Calculated properties

1. KAu2AsS4 (space group I222): r2SCAN+rVV10 hole effective mass along the b axis 0.36 m_0, c-axis hole effective mass 0.59 m_0, effective mass of holes in the a direction 1.7 m_0
2. rhombohedral Sr₂CaTeO₆ (space group R-3): r2SCAN m_h (∥ ab) 3.4 m_0, c-axis hole effective mass 3.8 m_0
3. monoclinic LiCuMg₂O₄ (space group C2/c): r2SCAN m* of holes at 9° from the normal to (100) 1.5 m_0, hole effective mass along the b axis 3.6 m_0, m_h at 9° to [001] 27 m_0
4. orthorhombic C₄H₁₆Cl₆N₂Ti (space group Pnnm): r2SCAN+rVV10 c-axis hole effective mass 1.2 m_0, effective mass of holes in the a direction 32 m_0
5. Rb3CmF8 (space group I4/mmm): r2SCAN m_h (∥ ab) 10 m_0, c-axis hole effective mass 18 m_0
6. Zr3Ni4Bi4 (space group I-42m): r2SCAN m_h (∥ ab) 0.47 m_0, c-axis hole effective mass 42 m_0
7. PdO2 (space group P63mc): r2SCAN+rVV10 m_h (∥ ab) 3.4 m_0, c-axis hole effective mass 8.7 m_0
8. LiAgF6 (space group R-3): r2SCAN m_h (∥ ab) 5.3 m_0, c-axis hole effective mass 3.9 m_0
9. orthorhombic OsI₂F₂ (space group Cmmm): r2SCAN+rVV10 effective mass of holes in the a direction 0.48 m_0, hole effective mass along the b axis 0.75 m_0, c-axis hole effective mass 0.84 m_0
10. monoclinic C₁₀H₈Br₄CdN₂ (space group P2₁/c): r2SCAN+rVV10 effective mass of holes in the a direction 0.45 m_0
11. rhombohedral Y₃O₃Te (space group R-3): r2SCAN m_h (∥ ab) 1.8 m_0, c-axis hole effective mass 11 m_0
12. monoclinic GdCuS₂ (space group P2₁/c): r2SCAN hole effective mass at 7° from [101] 0.35 m_0, hole effective mass at 10° from [10−1] 1.3 m_0, hole effective mass along the b axis 1.9 m_0
13. triclinic Rb₂SnTe₃ (space group P-1): r2SCAN+rVV10 hole band mass in a direction inclined at 18° to [100] 0.55 m_0, m_h at 20° to [001] 3.9 m_0, effective mass of holes at 19° to the b-axis 6.5 m_0
14. monoclinic InCr₅S₈ (space group C2/m): r2SCAN hole effective mass at 14° from [10−1] 0.94 m_0, hole effective mass along the b axis 2.6 m_0, hole effective mass at 25° from [101] 28 m_0
15. AuCl (space group I41/amd): r2SCAN+rVV10 m_h (∥ ab) 2.0 m_0, c-axis hole effective mass 0.23 m_0
16. monoclinic C₁₁H₁₁FO₂ (space group P2₁): r2SCAN+rVV10 hole effective mass along the b axis 11 m_0
17. tetragonal KBS₂O₈ (space group P4/ncc): r2SCAN m_h (∥ ab) 7.0 m_0, c-axis hole effective mass 32 m_0
18. calcite-type GaBO₃ (space group R-3c): r2SCAN m_h (∥ ab) 2.1 m_0, c-axis hole effective mass 3.4 m_0
19. stannite Cu₂MnSnS₄: r2SCAN m_h (∥ ab) 1.4 m_0, c-axis hole effective mass 1.2 m_0
20. tetragonal CsCuBr₂Cl (space group I4/mmm): r2SCAN+rVV10 m_h (∥ ab) 0.22 m_0, c-axis hole effective mass 2.1 m_0
21. rhombohedral CrGeS₃ (space group R-3): r2SCAN+rVV10 m_h (∥ ab) 8.3 m_0, c-axis hole effective mass 6.3 m_0
22. orthorhombic SmV₂O₆(IO₃) (space group Pbcm): r2SCAN hole effective mass along the b axis 2.6 m_0, c-axis hole effective mass 12 m_0, effective mass of holes in the a direction 14 m_0
23. tetragonal La₂AgCuO₂S₂ (space group P-4m2): r2SCAN m_h (∥ ab) 0.84 m_0, c-axis hole effective mass 2.8 m_0
24. rhombohedral FrICl₂ (space group R-3m): r2SCAN+rVV10 m_h (∥ ab) 2.4 m_0, c-axis hole effective mass 1.0 m_0